Simulation summary

According to GGA-PBEsol, V_Mo (q = 0) in ordered W0.5Mo0.5SSe (P-6m2) (supercell size: 24 atoms) (remark: doubtful: the moment doesn't fit the electron count, so bands are partly filled on this k-mesh) has a net spin magnetization integrated over the cell of 1.812 μB and a maximum spin magnetic moment on a single atom of 0.270 μB.
According to r²SCAN, Al_P (q = 0) (site 1 of 3) in Al2Ga3InP6 (P-4m2) (supercell size: 24 atoms) (remark: doubtful: the moment doesn't fit the electron count, so bands are partly filled on this k-mesh) has a net spin magnetization integrated over the cell of 0.986 μB and a maximum spin magnetic moment on a single atom of 0.097 μB.
According to PBE+D3(BJ), V_As (q = 0) in cristobalite-type BAsO4 (supercell size: 30 atoms) has a net spin magnetization integrated over the cell of 1 μB and a maximum spin magnetic moment on a single atom of 0.145 μB.
At the r²SCAN level, V_F (q = 0) in PbCa3F8 (Pm-3m) (supercell size: 24 atoms) shows a net spin magnetization integrated over the cell of 1 μB and a maximum spin magnetic moment on a single atom of 0.408 μB.
At the GGA-PBEsol level, Al_Ge (site 1 of 2) in GeSi2N4 (Pm) (substituted fraction x = 1/4) (remark: doubtful) shows a net spin magnetization integrated over the cell of 0.149 μB and a maximum spin magnetic moment on a single atom of 0.070 μB.
According to HSE06, a neutral Zr vacancy (site 2 of 2) in a sheet of Zr3S4Se2 (27-atom cell) (remark: doubtful) has a net spin magnetization integrated over the cell of 2 μB.
At the GGA-PBE level, a neutral In-on-As antisite in In2PAs (P-4m2) (32-atom cell) (remark: doubtful: the moment doesn't fit the electron count, so bands are partly filled on this k-mesh) shows a net spin magnetization integrated over the cell of 1.035 μB and a maximum spin magnetic moment on a single atom of 0.138 μB.
At the RPBE level, Ga substituting for Si in orthorhombic MgSiN2 (Pna21) (1 in 8) (remark: doubtful: the moment doesn't fit the electron count, so bands are partly filled on this k-mesh) shows a net spin magnetization integrated over the cell of 0.852 μB and a maximum spin magnetic moment on a single atom of 0.118 μB.
According to GGA-PBEsol, Pb_In (site 2 of 3) in AlIn3Sc2N6 (Pm) (substituted fraction x = 1/6) (remark: doubtful) has a net spin magnetization integrated over the cell of 0.188 μB and a maximum spin magnetic moment on a single atom of 0.039 μB.
At the GGA-PBE level, Zn_Mn (q = 0) in ZnMnS2 (Cm) (supercell size: 32 atoms) shows a net spin magnetization integrated over the cell of 5 μB and a maximum spin magnetic moment on a single atom of 3.948 μB.
At the GGA-PBE level, As_Se in a sheet of SnSSe (As doping level: 14.3%) (remark: doubtful: the moment doesn't fit the electron count, so bands are partly filled on this k-mesh) shows a net spin magnetization integrated over the cell of 0.606 μB and a maximum spin magnetic moment on a single atom of 0.089 μB.
At the LDA level, Sb_Cd in ordered Cd0.25Zn0.75S (P3m1) (substituted fraction x = 1/4) (remark: doubtful: the moment doesn't fit the electron count, so bands are partly filled on this k-mesh) shows a net spin magnetization integrated over the cell of 0.888 μB and a maximum spin magnetic moment on a single atom of 0.164 μB.